First-principles data

According to GGA-PBE, MnRuNiGe (space group F-43m, no. 216) has a net magnetic moment μ of 1.06 Bohr magnetons per atom.
At the GGA-PBE level, Cr5FeAs3 (space group Imm2) shows a net magnetic moment μ of 0.49 Bohr magnetons per atom.
According to HSEsol, NaMnAsO4 (space group Pnma) (remark: not the ground state) has a net magnetic moment μ of 0.71 Bohr magnetons per atom.
At the DFT-LDA level, CuGe2SnO5 (space group P3m1, no. 156) ((0001)-plane biaxial strain: +1.5%) shows a net magnetic moment μ of 0.04 Bohr magnetons per atom.
According to GGA-PBEsol, ErVC2 (space group R-3m, no. 166) has a net magnetic moment μ of 0.69 Bohr magnetons per atom.
At the GGA-PBEsol level, FeCoNi2 (space group Pmm2, no. 25) ((100)-plane biaxial strain: +2.4%) shows a net magnetic moment μ of 1.38 Bohr magnetons per atom.
According to mBJ, Cs2NaFeF6 (space group Fm-3m, no. 225) ((001)-plane biaxial strain: -4.5%) has a net magnetic moment μ of 0.50 Bohr magnetons per atom.
According to DFT-LDA, ZrVSe4 (space group Pc) (+1.6% biaxial strain in the (001) plane) has a net magnetic moment μ of 0.17 Bohr magnetons per atom.
At the GGA-PBEsol level, Sr2FeO3Cl (space group P4/nmm, no. 129) ([110] axis strained uniaxially by +3%) shows a net magnetic moment μ of 0.62 Bohr magnetons per atom.
According to GGA-PBE, BaCoSO (space group Cmcm, no. 63) ((100)-plane biaxial strain: +1%) has a net magnetic moment μ of 0.75 Bohr magnetons per atom.
According to PBE+U, SnMnBO4 (space group Pnma, no. 62) has a net magnetic moment μ of 0.57 Bohr magnetons per atom.
According to r2SCAN+rVV10, FeC2N2O2 (space group C2/m, no. 12) has a net magnetic moment μ of 0.57 Bohr magnetons per atom.